Calculations on P in #166 (initial space group R-3m) with HSE06+D3(BJ) yield a calculated bandgap of 0.0 eV. In experiments on P (black phosphorus, Cmce), the band gap is 0.3 eV (bulk).
With hybrid DFT (HSE06), we obtain for ordered Cu₂Si₀.₅Ge₀.₅Te₃ in #8 (-0.8% biaxial strain parallel to (100)) a calculated bandgap of 0.0 eV.